Simulation summary

Cu2La2Mg (space group P4/mbm), crystal structure from r2SCAN / LAK + Boltzmann transport with a constant mean free path (remark: the same calculation in r2SCAN missed its lab check) / apparent carrier concentration from the magnitude of the mean Hall coefficient at 295 K: 4.26 ×10²² cm⁻³ / μ_Hall/ℓ (T = 295 K, MFP ℓ in nm): 0.903 cm² V⁻¹ s⁻¹
CdCoLa4 (space group F-43m), crystal structure from r2SCAN / PBEsol + Boltzmann transport with a constant mean free path (remark: the same calculation in r2SCAN missed its lab check) / apparent carrier concentration from the magnitude of the mean Hall coefficient at 295 K: 0.554 ×10²² cm⁻³ / μ_Hall/ℓ (T = 295 K, MFP ℓ in nm): 2.59 cm² V⁻¹ s⁻¹
Nb5B6 (space group Cmmm), r2SCAN structure, axes a < c < b / HSE06 + Boltzmann transport with a constant mean free path (remark: the same calculation in r2SCAN missed its lab check) / apparent carrier concentration from the magnitude of the mean Hall coefficient at 295 K: 2.15 ×10²² cm⁻³ / μ_Hall/ℓ (T = 295 K, MFP ℓ in nm): 2.24 cm² V⁻¹ s⁻¹
Ga3Re (space group P42/mnm), crystal structure from r2SCAN / r2SCAN with spin–orbit coupling + Boltzmann transport with a constant mean free path (remark: the same calculation in r2SCAN missed its lab check) / apparent carrier concentration from the magnitude of the mean Hall coefficient at 295 K: 1.25 ×10²² cm⁻³ / μ_Hall/ℓ (T = 295 K, MFP ℓ in nm): 1.23 cm² V⁻¹ s⁻¹
Lu2Ni3Si5 (space group Ibam), r2SCAN cell and atomic positions, with b > a > c / HSE06 + Boltzmann transport with a constant mean free path (remark: the same calculation in r2SCAN missed its lab check) / apparent carrier concentration from the magnitude of the mean Hall coefficient at 295 K: 0.721 ×10²² cm⁻³ / μ_Hall/ℓ (T = 295 K, MFP ℓ in nm): 3.77 cm² V⁻¹ s⁻¹
CuTe2 (copper ditelluride) (space group Pa-3), crystal structure from r2SCAN / r2SCAN + Boltzmann transport with a constant mean free path (remark: this method missed its lab check; the bands' parts of the mean Hall coefficient nearly cancel, so unequal scattering could change even its sign) / apparent carrier concentration from the magnitude of the mean Hall coefficient at 295 K: 5.73 ×10²² cm⁻³ / μ_Hall/ℓ (T = 295 K, MFP ℓ in nm): 0.542 cm² V⁻¹ s⁻¹
Ti2C (space group Fd-3m), r2SCAN structure / LAK + Boltzmann transport with a constant mean free path (remark: the same calculation in r2SCAN missed its lab check) / apparent carrier concentration from the magnitude of the mean Hall coefficient at 295 K: 1.23 ×10²² cm⁻³ / μ_Hall/ℓ (T = 295 K, MFP ℓ in nm): 1.99 cm² V⁻¹ s⁻¹
AlC3Nb4 MAX phase, crystal structure from r2SCAN / LAK + Boltzmann transport with a constant mean free path (remark: the same calculation in r2SCAN missed its lab check; so anisotropic that a polycrystal's value can lie far from the mean) / apparent carrier concentration from the magnitude of the mean Hall coefficient at 295 K: 0.688 ×10²² cm⁻³ / μ_Hall/ℓ (T = 295 K, MFP ℓ in nm): 4.12 cm² V⁻¹ s⁻¹